Computed values

Ba3SnBr2 in Immm, No. 71 by HSE → theoretical band gap E_g 0.00 eV
Yb4AmO(BO3)3 in Cm, No. 8 by r²SCAN → ΔE_f -3.10 eV atom⁻¹
Sr2NiSn8 in P4/mmm, No. 123 by r²SCAN → ρλ along the worst axis 22.5 ×10⁻¹⁶ Ω m²
Sr3Rh4Bi4 in I-43m, No. 217 by r2SCAN+rVV10 → Fermi-level DOS projected onto Sr 4d orbitals (per eV per Sr atom) 0.21, Fermi-level DOS projected onto Rh 4d orbitals (per eV per Rh atom) 0.57, Fermi-level DOS projected onto Bi 6s orbitals (per eV per Bi atom) 0.027, Fermi-level DOS projected onto Bi 6p orbitals (per eV per Bi atom) 0.35
Ca2GaGeP in P2_1/m, No. 11 by r2SCAN+rVV10 → 11 component of the elastic stiffness tensor in Voigt notation 75.5 GPa, 12 component of the elastic stiffness tensor in Voigt notation 25.7 GPa, 13 component of the elastic stiffness tensor in Voigt notation 25.5 GPa, 22 component of the elastic stiffness tensor in Voigt notation 127 GPa, 23 component of the elastic stiffness tensor in Voigt notation 20.1 GPa, 33 component of the elastic stiffness tensor in Voigt notation 66.6 GPa
Mg3Ag2Au in P-3m1, No. 164 by r²SCAN → DOS(E_F) (with SOC) 0.26 per eV per atom
Sr4Mg3Al in P4/mmm, No. 123 by r²SCAN → 11 component of the elastic stiffness tensor in Voigt notation 33.7 GPa, 12 component of the elastic stiffness tensor in Voigt notation 16.6 GPa, 13 component of the elastic stiffness tensor in Voigt notation 18.6 GPa, 33 component of the elastic stiffness tensor in Voigt notation 30.7 GPa, 44 component of the elastic stiffness tensor in Voigt notation 25.1 GPa, 66 component of the elastic stiffness tensor in Voigt notation 21.6 GPa
SrCaPd2Sn4 in Amm2, No. 38 by r²SCAN → volume-normalized absorption cross section of a small nanosphere in water (400–700 nm) 16 μm²/μm³, volume-normalized absorption cross section of a small nanosphere in water (700–1350 nm) 8.2 μm²/μm³